Task: estimate the PBE result for Nb1 Ni1 Si6 W1 (#107).
Answer: density 6.816 g/cm³, average nearest-neighbour interatomic distance 2.471 Å, lattice parameter along the a axis 3.271 Å, cell parameter along the c axis 22.95 Å and mean distance d_avg of the 10 nearest atoms from the Ni site 2.552 Å

Q: What does PBE give for Co1 Si4 Ti3 (#47) (P = 16 GPa)?
A: The density is 5.247 g/cm³, the average nearest-neighbour interatomic distance is 2.559 Å and the mean distance d_avg of the 12 nearest atoms from the Co site is 2.566 Å.